DFT results

- amorphous In-Ga-Zn oxide (In:Ga:Zn = 2:1:2), O atom (bonded to 2 In and 1 Zn; 3.86 Å from the defect) at an O vacancy (charge +2; the missing O was bonded to 1 In, 1 Ga and 1 Zn; nearest metals Ga at 1.9 Å, Zn at 2.0 Å, In at 2.6 Å, Ga at 3.3 Å and Ga at 3.3 Å): DFT-r2SCAN (remark: such values missed their lab check; a learned potential made the glass; includes a lasting rearrangement of the glass) oxygen-17 quadrupolar coupling C_Q -4.10 MHz, EFG tensor asymmetry 0.51
- amorphous InGaZnO4 with a low mass density of 5.24 g cm⁻³, O atom (bonded to 4 In; 3.55 Å from the defect) at an O vacancy with one H 4.2 Å away (charge -1; as H on metal; the missing O was bonded to 2 In and 1 Zn; the metals nearest to the vacant site are In at 1.6 Å, In at 1.8 Å, Zn at 2.2 Å, Zn at 2.6 Å and In at 3.4 Å): DFT-r2SCAN (remark: such values missed their lab check; a learned potential made the glass; metals trap two of the electrons, and in HSE06 such forms are almost never as stable as charge +1) oxygen-17 quadrupolar coupling C_Q 2.52 MHz, EFG tensor asymmetry 0.28
- amorphous Ga-Zn-O with Ga:Zn = 2:1, O atom (bonded to 2 Ga and 1 Zn; 2.98 Å from the defect) at an O vacancy (charge +2; the missing O was bonded to 2 Ga and 1 Zn; nearest metals Zn at 1.9 Å, Ga at 1.9 Å, Ga at 3.0 Å, Zn at 3.3 Å and Ga at 3.5 Å): HSE06 on r²SCAN geometries (remark: such values missed their lab check; a learned potential made the glass) oxygen-17 quadrupolar coupling C_Q 3.47 MHz
- amorphous In2O3, O atom (bonded to 4 In; 3.44 Å from the defect) at an O vacancy holding two H (charge +2; as one H on metal and a hydroxyl; the missing O was bonded to 4 In; nearest metals In at 2.1 Å, In at 2.1 Å, In at 2.4 Å, In at 2.6 Å and In at 3.5 Å): DFT-r2SCAN (remark: such values missed their lab check; a learned potential made the glass) oxygen-17 quadrupolar coupling C_Q 1.26 MHz, EFG tensor asymmetry 0.68
- amorphous Ga-Zn-O with Ga:Zn = 1:1, O atom (bonded to 2 Ga and 1 Zn; 3.68 Å from the defect) at an O vacancy holding two H (charge 0; as two H on metals; the missing O was bonded to 2 Ga and 1 Zn; nearest metals Ga at 1.7 Å, Ga at 2.9 Å, Ga at 3.1 Å, Zn at 3.6 Å and Ga at 3.7 Å): HSE06 on r²SCAN geometries (remark: such values missed their lab check; a learned potential made the glass; includes a lasting rearrangement of the glass) oxygen-17 quadrupolar coupling C_Q 5.18 MHz
- amorphous In-Ga-Zn-O (In:Ga:Zn = 5:1:6), O atom (neighbours Ga at 2.00 Å (which has 5 O), Zn at 2.01 Å (4 O), In at 2.06 Å (4 O), Zn at 2.06 Å (4 O); 1.72 Å from the defect) at an O vacancy (charge +2; the missing O was bonded to 2 In and 2 Zn; nearest metals Zn at 2.2 Å, In at 2.2 Å, Zn at 2.6 Å, In at 2.6 Å and Ga at 3.3 Å): LAK on r²SCAN geometries (remark: such values missed their lab check; a learned potential made the glass; the sign means little, as η is near 1) oxygen-17 quadrupolar coupling C_Q 2.16 MHz, EFG tensor asymmetry 0.82
- amorphous In-Ga-Zn-O (In:Ga:Zn = 1:4:1), O atom (bonded to 3 Ga and 1 Zn at 1.83 to 2.24 Å), pristine, quenched model 8: LAK on r²SCAN geometries (remark: such values missed their lab check; a learned potential made the glass) oxygen-17 quadrupolar coupling C_Q -2.70 MHz
- amorphous In-Ga oxide (In:Ga = 1:2), O atom (bonded to 2 In and 1 Ga; 2.81 Å from the defect) at an O vacancy holding one H (charge +1; as H on metal; the missing O was bonded to 1 In and 3 Ga; nearest metals Ga at 1.9 Å, Ga at 1.9 Å, Ga at 2.4 Å, In at 2.7 Å and Ga at 3.2 Å): HSE06 on r²SCAN geometries (remark: such values missed their lab check; a learned potential made the glass) oxygen-17 quadrupolar coupling C_Q 5.27 MHz
- amorphous In-Ga-Zn-O (In:Ga:Zn = 3:2:1), O atom (bonded to 3 In and 1 Zn at 2.09 to 2.19 Å), pristine, quenched model 4: r²SCAN with semicore states (remark: such values missed their lab check; a learned potential made the glass) oxygen-17 quadrupolar coupling C_Q -2.60 MHz
- amorphous In-Zn oxide (In:Zn = 5:1), O atom (bonded to 4 In at 2.09 to 2.18 Å), defect-free, quenched sample 3: LAK on r²SCAN geometries (remark: such values missed their lab check; a learned potential made the glass) oxygen-17 quadrupolar coupling C_Q 1.90 MHz
- amorphous In-Zn-O with In:Zn = 1:2, O atom (bonded to 1 In and 3 Zn at 1.99 to 2.30 Å), pristine, quenched model 6: r²SCAN with semicore states (remark: such values missed their lab check; a learned potential made the glass) oxygen-17 quadrupolar coupling C_Q -2.15 MHz
- amorphous In-Ga-Zn-O (In:Ga:Zn = 2:3:1), O atom (bonded to 2 Ga and 1 Zn at 1.84 to 2.03 Å), pristine, quenched model 5: r²SCAN with semicore states (remark: such values missed their lab check; a learned potential made the glass) oxygen-17 quadrupolar coupling C_Q 6.35 MHz
- amorphous In-Ga-Zn-O (In:Ga:Zn = 2:1:3), O atom (bonded to 3 In and 1 Zn at 2.01 to 2.27 Å), pristine, quenched model 6: r²SCAN with semicore states (remark: such values missed their lab check; a learned potential made the glass) oxygen-17 quadrupolar coupling C_Q 2.61 MHz
- amorphous Ga-Zn-O with Ga:Zn = 5:1, O atom (of a hydroxyl; neighbours Ga at 2.06 Å (which has 6 O), Zn at 2.07 Å (4 O), Ga at 2.25 Å (5 O); H at 0.971 Å; 0.97 Å from the defect) at interstitial H (charge +1; as a hydroxyl; nearest metals Ga at 2.3 Å, Zn at 2.3 Å, Ga at 2.6 Å, Ga at 2.7 Å and Ga at 2.8 Å): HSE06 on r²SCAN geometries (remark: such values missed their lab check; a learned potential made the glass; includes a lasting rearrangement of the glass) oxygen-17 quadrupolar coupling C_Q -6.27 MHz, EFG tensor asymmetry 0.51
- amorphous In-Ga-O with In:Ga = 1:5, O atom (bonded to 1 In and 2 Ga; 3.04 Å from the defect) at an O vacancy (charge +2; the missing O was bonded to 3 Ga; nearest metals Ga at 1.8 Å, Ga at 2.0 Å, Ga at 2.3 Å, Ga at 2.5 Å and Ga at 3.2 Å): DFT-r2SCAN (remark: such values missed their lab check; a learned potential made the glass; includes a lasting rearrangement of the glass) oxygen-17 quadrupolar coupling C_Q 3.62 MHz, EFG tensor asymmetry 0.06
- amorphous In-Ga-Zn-O (In:Ga:Zn = 3:1:1), O atom (bonded to 2 In and 2 Ga; 3.38 Å from the defect) at an O vacancy with one H 3.6 Å away (charge -1; as H on metal; the missing O was bonded to 3 In; the metals nearest to the vacant site are Ga at 1.7 Å, In at 1.7 Å, In at 2.3 Å, In at 3.1 Å and In at 3.1 Å): LAK on r²SCAN geometries (remark: such values missed their lab check; a learned potential made the glass; it may ionize in a larger cell; metals trap two of the electrons, and in HSE06 such forms are almost never as stable as charge +1; the sign means little, as η is near 1) oxygen-17 quadrupolar coupling C_Q -2.95 MHz
- amorphous In-Zn-O with In:Zn = 1:1, O atom (neighbours Zn at 1.91 Å (which has 4 O), Zn at 2.00 Å (4 O), Zn at 2.01 Å (4 O), In at 2.13 Å (4 O); 2.89 Å from the defect) at an O vacancy (charge 0; the missing O was bonded to 1 In and 2 Zn; nearest metals Zn at 1.4 Å, Zn at 1.7 Å, In at 1.9 Å, Zn at 3.4 Å and Zn at 3.5 Å): DFT-r2SCAN (remark: such values missed their lab check; a learned potential made the glass) oxygen-17 quadrupolar coupling C_Q -1.61 MHz, EFG tensor asymmetry 0.42
- amorphous In-Ga-Zn-O (In:Ga:Zn = 1:3:6), O atom (bonded to 1 Ga and 3 Zn; 3.84 Å from the defect) at an O vacancy holding two H (charge 0; as two H on metals; the missing O was bonded to 4 Zn; nearest metals Zn at 1.8 Å, Zn at 2.1 Å, Zn at 2.4 Å, Zn at 2.8 Å and Ga at 3.4 Å): DFT-r2SCAN (remark: such values missed their lab check; a learned potential made the glass) oxygen-17 quadrupolar coupling C_Q 3.01 MHz, EFG tensor asymmetry 0.71
- amorphous Ga-Zn oxide (Ga:Zn = 1:2), O atom (bonded to 2 Ga and 1 Zn; 2.86 Å from the defect) at interstitial H (charge -1; as a hydroxyl; nearest metals Ga at 2.3 Å, Zn at 2.4 Å, Zn at 2.6 Å, Zn at 2.7 Å and Zn at 3.0 Å): HSE06 on r²SCAN geometries (remark: such values missed their lab check; a learned potential made the glass; metals trap two of the electrons, and in HSE06 such forms are almost never as stable as charge +1; includes a lasting rearrangement of the glass) oxygen-17 quadrupolar coupling C_Q 5.64 MHz
- amorphous Ga-Zn-O with Ga:Zn = 1:5, O atom (bonded to 1 Ga and 2 Zn at 1.87 to 2.00 Å), pristine, quenched model 5: LAK on r²SCAN geometries (remark: such values missed their lab check; a learned potential made the glass) oxygen-17 quadrupolar coupling C_Q 4.82 MHz
- amorphous In-Zn-O with In:Zn = 1:5, O atom (bonded to 4 Zn; 3.19 Å from the defect) at an O vacancy (charge +2; the missing O was bonded to 4 Zn; nearest metals Zn at 2.2 Å, Zn at 2.2 Å, Zn at 2.3 Å, Zn at 2.6 Å and In at 2.9 Å): DFT-r2SCAN (remark: such values missed their lab check; a learned potential made the glass) oxygen-17 quadrupolar coupling C_Q 4.64 MHz, EFG tensor asymmetry 0.32
- amorphous Ga2O3, O atom (bonded to 3 Ga at 1.83 to 2.01 Å) (the 2nd highest in coupling of 5 such), pristine, quenched model 6: LAK on r²SCAN geometries (remark: such values missed their lab check; a learned potential made the glass) oxygen-17 quadrupolar coupling C_Q 5.85 MHz
- amorphous In-Zn-O with In:Zn = 2:1, O atom (bonded to 1 In and 2 Zn; 1.79 Å from the defect) at interstitial H (charge -1; as a hydroxyl; nearest metals Zn at 2.5 Å, In at 2.6 Å, In at 2.6 Å, Zn at 2.7 Å and In at 2.9 Å): HSE06 on r²SCAN geometries (remark: such values missed their lab check; a learned potential made the glass; it may ionize in a larger cell; metals trap two of the electrons, and in HSE06 such forms are almost never as stable as charge +1; includes a lasting rearrangement of the glass) oxygen-17 quadrupolar coupling C_Q 4.99 MHz
- amorphous In-Ga-O with In:Ga = 3:1, O atom (bonded to 1 In and 2 Ga; 3.83 Å from the defect) at interstitial H (charge -1; as a hydroxyl; nearest metals In at 2.5 Å, In at 2.6 Å, In at 2.8 Å, In at 3.0 Å and In at 3.3 Å): LAK on r²SCAN geometries (remark: such values missed their lab check; a learned potential made the glass; it may ionize in a larger cell; metals trap two of the electrons, and in HSE06 such forms are almost never as stable as charge +1) oxygen-17 quadrupolar coupling C_Q 4.78 MHz